{"formula": "clean Mo(110) compared with amorphous SiO2 with an OH density of 4.1 nm⁻²", "case": "initial uptake of tricarbonyl(cycloheptatriene)molybdenum after the inhibitor butanal (100 Pa; a full layer wherever it stays), precursor pressure at the surface 10 Pa", "xc": "transition-state theory on optB88-vdW//r2SCAN+rVV10 (no better than guessing on published processes)", "remark": "r2SCAN+rVV10 missed its lab check on sticking probabilities; first steps on ideal surfaces, not a film's selectivity; one patch of a glass that a learned potential made; the limits are for a further step that takes 1 s or no time; the slab has a lower form; this approach missed its lab check on selectivity; uptake on Mo(110) may be too low; uptake on SiO2 may be too low", "lower bound on log10(r_uptake on Mo(110) / r_uptake on SiO2) at 150 °C": -45.8, "lower bound on log10(r_uptake on Mo(110) / r_uptake on SiO2) at 250 °C": -35.8, "lower bound on log10(r_uptake on Mo(110) / r_uptake on SiO2) at 350 °C": -30.5, "log10(uptake rate on Mo(110) / uptake rate on SiO2) at 150 °C, upper limit": -42.1, "log10(uptake rate on Mo(110) / uptake rate on SiO2) at 250 °C, upper limit": -32.2, "log10(uptake rate on Mo(110) / uptake rate on SiO2) at 350 °C, upper limit": -25.4}